SrPbSeO6 in P312 (on the lattice of SrPbTeO6) was studied in r2SCAN, where its lowest optical phonon frequency at Γ (imaginary shown as negative) equals 94.24 1/cm, its average high-frequency dielectric constant equals 4.030 and its directionally averaged long-wavelength refractive index equals 2.007.
Within HSE06, Ba$_{2}$OsBiO$_{6}$ in R$\bar{3}$ (-1.5% uniaxial strain along [1-100]) (remark: not the ground state) is found to have a lattice constant c of 14.77 Å, a ρ$_{calc}$ of 8.387 g/cm3, a mean nearest-neighbour (NN) spacing of 2.155 Å, a shortest Ba–neighbor distance in the first coordination shell of 2.745 Å and a longest Ba–neighbour distance in the first coordination sphere of 3.127 Å.